crystal  space group  system  method  remark  result
fluorinated (-111) surface of monoclinic HfO2 with 18.3 F atoms per nm²  -  ligand transfer F* + CH3COOH → CH3COO* + HF, which hands CH3COO to a top Hf atom (originally bonded to 5 F and 3 O), 1.31 nm² surface cell  RPBE//r2SCAN+rVV10  not checked against measurements; other bonds change too; the ligand ends on another atom; the starting site has a lower form; the surface is metastable, as it has a lower form  reaction energy (from the separated reactants to the separated products) 0.22 eV
alpha-alumina  R-3c, No. 167  point defect Mo_Al, spin-1 center in the +1 charge state, symmetry close to C1  DD-PBE0 on HSE06 geometries  -  net spin on all the Al atoms 0.04 electrons; net spin on all the Mo atoms 1.59 electrons; net spin on all the O atoms 0.37 electrons
baddeleyite (zirconia)  -  point defect Ir_Zr, charge +3, spin 2, about C1 symmetry, nucleus: O with 1 Ir at 1.94 Å and 3 Zr at 2.31 to 2.76 Å, 1.94 Å from the atom with the most spin  DD-PBE0 on HSE06 geometries  -  isotropic ¹⁷O hyperfine coupling a -7.32 MHz; axial ¹⁷O hyperfine coupling b (A∥ = a + 2b) -6.24 MHz; quadrupole coupling eQVzz/h of ¹⁷O -3.86 MHz; net spin on the atom (in its Voronoi cell) 0.294 electrons
Ni/Si-terminated NiSi(111) with one Si atom 4.9 Å below the surface replaced by Rh  -  c > a > b cell setting  BEEF-vdW on rescaled rev-vdW-DF2 geometries  the same calculation in rev-vdW-DF2 missed its lab check on pure metals  substitution energy (Rh taken from solid Rh, Si returned to solid Si) 1.43 eV
am-SiO2 with 4.1 F per nm² of surface  -  ligand transfer F* + In(CH3)3 → CH3* + InF(CH3)2, which hands CH3 to a top Si atom (originally bonded to 3 O and 1 F), 1.45 nm² surface cell  r2SCAN+rVV10  one patch of a glass that a learned potential made; the surface is metastable, as it has a lower form  C-Si distance at the transition state (a bond that the reaction forms) 2.29 Å; In-F distance at the transition state (a bond that the reaction forms) 3.24 Å; In-C distance at the transition state (a bond that the reaction breaks) 2.35 Å; F-Si distance at the transition state (a bond that the reaction breaks) 1.60 Å; lower bound on the transition state's imaginary frequency 159 cm-1
amorphous oxide of In and Ga in the atomic ratio 1:1  -  In atom (bonded to 5 O at 2.06 to 2.24 Å), sample 5, generated by quenching, no defect introduced  LAK on r2SCAN geometries  such values missed their lab check, which had only other elements; a learned potential made the glass  quadrupole coupling C_Q of ¹¹⁵In 223 MHz
formation of RhCl* and CO* from RhCl(CO)* on the (211) facet of Rh already carrying 5.6 CO* per nm²  -  surface cell area 1.07 nm²  rev-vdW-DF2  the saddle has no imaginary mode on a rigid slab; the saddle is mainly another motion than the bond's breaking  Rh-C distance in the transition state (breaking bond) 3.02 Å; net Bader charge on the adsorbate in the transition state -0.34 e; zero-point correction to the forward barrier 0.01 eV
β-Si3N4 (0001) surface without adsorbates  -  surface Si atom (bonded to 3 N, and to Cl of the adsorbate; 0.2 Å below the adsorbate-free surface's top heavy atom; one of 2 alike) beside reacted Si2Cl6 (split into Cl4Si2 (on N and Si) and 2 × Cl (on Si)), coverage = 0.67/nm2  r2SCAN ΔSCF on r2SCAN+rVV10 geometries  its lab check passed, but had no case like this; the surface is metastable, as it has a lower form; other products may be lower  core-level Si 2p3/2 binding energy (from the vacuum level of the adsorbate-free surface, calibrated to one measured line) 107.68 eV; core-level Si 2p3/2 binding-energy shift (relative to the substrate's own line) 0.87 eV; initial-state part of the Si 2p3/2 shift (relative to the substrate's own line) 0.87 eV; final-state (screening) part of the Si 2p3/2 shift (relative to the substrate's own line) 0.00 eV